First-principles data

r2SCAN predicts that monoclinic Y2Ta4In3C3 in C2/c, no. 15 has an average Bader volume of Y of 15.2 Å3, an average Bader volume of Ta of 15.3 Å3, an average Bader volume of In of 25.5 Å3 and an average Bader volume of C of 13.2 Å3. r2SCAN+rVV10 gives orthorhombic SrCeAgSe3 in Cmcm, no. 63 an average Bader volume of Ag of 20.7 Å3, an average Bader volume of Sr of 20.0 Å3, an average Bader volume of Ce of 20.7 Å3 and an average Bader volume of Se of 33.1 Å3. r2SCAN gives tetragonal LaAu2InGa in P4/nmm, no. 129 an average Bader volume of La of 23.8 Å3, an average Bader volume of Au of 26.3 Å3, an average Bader volume of In of 20.4 Å3 and an average Bader volume of Ga of 16.2 Å3. r2SCAN gives tetragonal Li4Pt2CdZn in P-4m2, no. 115 an average Bader volume of Li of 3.4 Å3, an average Bader volume of Pt of 32.1 Å3, an average Bader volume of Cd of 23.1 Å3 and an average Bader volume of Zn of 16.2 Å3. r2SCAN predicts that orthorhombic CrMn6Co5 in Cmmm, no. 65 has an average Bader volume of Cr of 11.7 Å3, an average Bader volume of Mn of 11.0 Å3 and an average Bader volume of Co of 12.8 Å3. r2SCAN+U gives CuGeTeO6 in C2/c an average Bader volume of Cu of 9.7 Å3, an average Bader volume of Ge of 6.0 Å3, an average Bader volume of Te of 8.4 Å3 and an average Bader volume of O of 12.2 Å3. r2SCAN predicts that monoclinic Au5ZnAl2 in C2/c, no. 15 has an average Bader volume of Au of 22.7 Å3, an average Bader volume of Zn of 13.4 Å3 and an average Bader volume of Al of 7.1 Å3. r2SCAN+rVV10 gives triclinic HgIn2HfBr6 in P1, no. 1 an average Bader volume of Hg of 33.0 Å3, an average Bader volume of In of 28.8 Å3, an average Bader volume of Hf of 12.5 Å3 and an average Bader volume of Br of 34.6 Å3. r2SCAN gives trigonal BiCdF6 in P-31c, no. 163 an average Bader volume of Bi of 14.7 Å3, an average Bader volume of Cd of 14.5 Å3 and an average Bader volume of F of 16.8 Å3. r2SCAN predicts that monoclinic WFe2Ni2 in C2/m, no. 12 has an average Bader volume of W of 14.7 Å3, an average Bader volume of Fe of 11.0 Å3 and an average Bader volume of Ni of 11.6 Å3. r2SCAN+U gives NaIn2NpBr6 in R3 an average Bader volume of Na of 9.9 Å3, an average Bader volume of In of 35.2 Å3, an average Bader volume of Np of 22.2 Å3 and an average Bader volume of Br of 42.6 Å3. r2SCAN gives rhombohedral RhIr2Pd in R-3m, no. 166 an average Bader volume of Rh of 13.0 Å3, an average Bader volume of Ir of 15.1 Å3 and an average Bader volume of Pd of 13.7 Å3. r2SCAN gives orthorhombic ScZrZn4 in Immm, no. 71 an average Bader volume of Sc of 11.8 Å3, an average Bader volume of Zr of 16.1 Å3 and an average Bader volume of Zn of 18.6 Å3. r2SCAN predicts that trigonal K2SnF6 (dipotassium hexafluorostannate) in P-3m1, no. 164 has an average Bader volume of K of 18.8 Å3, an average Bader volume of Sn of 9.2 Å3 and an average Bader volume of F of 15.1 Å3. r2SCAN+U predicts that Rb3Pu2Br8 in C2/m has an average Bader volume of Rb of 29.2 Å3, an average Bader volume of Pu of 24.1 Å3 and an average Bader volume of Br of 43.8 Å3. r2SCAN predicts that orthorhombic La6AgAu5 in Immm, no. 71 has an average Bader volume of La of 23.0 Å3, an average Bader volume of Ag of 28.1 Å3 and an average Bader volume of Au of 31.5 Å3. r2SCAN gives Y5CS5 in C2/m an average Bader volume of Y of 14.6 Å3, an average Bader volume of C of 22.9 Å3 and an average Bader volume of S of 29.5 Å3. r2SCAN predicts that trigonal ordered Zr0.25Ti0.75As in P3m1, no. 156 has an average Bader volume of Zr of 14.3 Å3, an average Bader volume of Ti of 10.4 Å3 and an average Bader volume of As of 24.8 Å3. r2SCAN predicts that Ta2Co12P7 in P-6 has an average Bader volume of Ta of 13.1 Å3, an average Bader volume of Co of 9.8 Å3 and an average Bader volume of P of 12.9 Å3. r2SCAN predicts that TaWMn4 in F-43m has an average Bader volume of Ta of 14.5 Å3, an average Bader volume of W of 17.7 Å3 and an average Bader volume of Mn of 11.8 Å3. r2SCAN+U predicts that monoclinic Ba2AcNpO6 in P21/c, no. 14 has an average Bader volume of Ba of 24.7 Å3, an average Bader volume of Ac of 21.5 Å3, an average Bader volume of Np of 15.1 Å3 and an average Bader volume of O of 15.9 Å3. r2SCAN gives pyrochlore Eu2Ir2O7 an average Bader volume of Eu of 14.9 Å3, an average Bader volume of Ir of 12.3 Å3 and an average Bader volume of O of 11.7 Å3. r2SCAN+rVV10 predicts that LiPb2SbSe4 in Imma has an average Bader volume of Li of 4.1 Å3, an average Bader volume of Pb of 25.0 Å3, an average Bader volume of Sb of 22.4 Å3 and an average Bader volume of Se of 32.3 Å3. r2SCAN gives GdInF6 in Fm-3m an average Bader volume of Gd of 15.0 Å3, an average Bader volume of In of 11.1 Å3 and an average Bader volume of F of 17.7 Å3. r2SCAN gives rhombohedral Ni3Ga2Al2 in R-3m, no. 166 an average Bader volume of Ni of 16.3 Å3, an average Bader volume of Ga of 14.7 Å3 and an average Bader volume of Al of 6.2 Å3. r2SCAN gives hexagonal Sc4GeN3 in P63/mmc, no. 194 an average Bader volume of Sc of 9.4 Å3, an average Bader volume of Ge of 25.8 Å3 and an average Bader volume of N of 14.3 Å3. r2SCAN gives Mn2Pd2Au in C2/m an average Bader volume of Mn of 11.4 Å3, an average Bader volume of Pd of 17.2 Å3 and an average Bader volume of Au of 19.5 Å3. r2SCAN gives LaMg4Ru in Pmma an average Bader volume of La of 28.6 Å3, an average Bader volume of Mg of 14.1 Å3 and an average Bader volume of Ru of 53.7 Å3. r2SCAN predicts that rhombohedral Fe4Co8Ga3Ge in R-3m, no. 166 has an average Bader volume of Fe of 10.5 Å3, an average Bader volume of Co of 11.6 Å3, an average Bader volume of Ga of 11.6 Å3 and an average Bader volume of Ge of 13.1 Å3. r2SCAN gives 6H-Ba3LuIr2O9 an average Bader volume of Ba of 22.3 Å3, an average Bader volume of Lu of 11.1 Å3, an average Bader volume of Ir of 11.2 Å3 and an average Bader volume of O of 12.6 Å3. r2SCAN+rVV10 predicts that orthorhombic RbGeI3 (rubidium germanium triiodide) in Pna21, no. 33 has an average Bader volume of Rb of 30.0 Å3, an average Bader volume of Ge of 20.7 Å3 and an average Bader volume of I of 50.4 Å3. r2SCAN+rVV10 predicts that orthorhombic Rb2NaAlSb2 in Ibam, no. 72 has an average Bader volume of Rb of 32.3 Å3, an average Bader volume of Na of 10.5 Å3, an average Bader volume of Al of 11.5 Å3 and an average Bader volume of Sb of 58.6 Å3.